DFT results

Formula & Symmetry & Theory & Result \\
\hline
MoPdGeSi & Pmn21 & r2SCAN+D3(BJ)-ATM & density of states within about 0.2 eV of the Fermi level 0.642 states/eV per atom \\
CaBeSbH & P3m1 & r2SCAN0 & calculated band gap 2.71 eV \\